Computed values

Task: estimate the r2SCAN+SOC result for N2W3 (#166).
Answer: density of states within about 0.2 eV of the Fermi level 0.447 states/eV per atom

Task: estimate the r2SCAN result for CaY2SbN (P4/mmm).
Answer: density of states within about 0.2 eV of the Fermi level 0.587 states/eV per atom, Drude plasma energy (mean over directions) 4.568 eV, Drude plasma energy (in the basal plane) 4.514 eV, Drude plasma energy (along c) 4.674 eV, resistivity times mean free path, ρλ (mean over directions) 13.51 10⁻¹⁶ Ω m² and resistivity times mean free path, ρλ (in the basal plane) 13.54 10⁻¹⁶ Ω m²

Task: estimate the PBEsol result for Al6MoZr (#123).
Answer: density of states within about 0.2 eV of the Fermi level 0.422 states/eV per atom

Q: What does SCAN give for TiAl3-type InPd3 (#139) (at p = 7.5 GPa)?
A: The density of states within about 0.2 eV of the Fermi level is 0.371 states/eV per atom and the mean Fermi velocity is 7.023 10⁵ m/s.

Q: What does PBEsol give for CMoNTa (#164)?
A: The density of states within about 0.2 eV of the Fermi level is 0.231 states/eV per atom, the shear modulus (Hill average) is 231.2 GPa, the Young's modulus (Hill average) is 566.5 GPa, the elastic constant C11 is 572.3 GPa, the elastic constant C12 is 200.8 GPa and the elastic constant C13 is 194.2 GPa.

Task: estimate the SCAN+rVV10 result for marcasite-type N2Ru.
Answer: density of states within about 0.2 eV of the Fermi level 0.342 states/eV per atom

Task: estimate the PBEsol result for CGeNb2 MAX phase (#194).
Answer: density of states within about 0.2 eV of the Fermi level 0.387 states/eV per atom

Task: estimate the HSE03 result for PdV4 (#69).
Answer: density of states within about 0.2 eV of the Fermi level 0.806 states/eV per atom

Task: estimate the HSE06 result for LuAu4 (I4/mmm).
Answer: density of states within about 0.2 eV of the Fermi level 0.360 states/eV per atom

Task: estimate the PBEsol result for RhSc4Zr (#123).
Answer: density of states within about 0.2 eV of the Fermi level 1.291 states/eV per atom, shear modulus (Hill average) 31.33 GPa, Young's modulus (Hill average) 82.40 GPa, elastic constant C11 120.7 GPa, elastic constant C12 50.83 GPa and elastic constant C13 60.51 GPa

Task: estimate the PBEsol result for CdCu2PbSe2Te2 (#42) (at p = 2 GPa).
Answer: density of states within about 0.2 eV of the Fermi level 0.260 states/eV per atom

Task: estimate the BLYP result for L12 Ir3Ta.
Answer: density of states within about 0.2 eV of the Fermi level 0.406 states/eV per atom and mean Fermi velocity 5.886 10⁵ m/s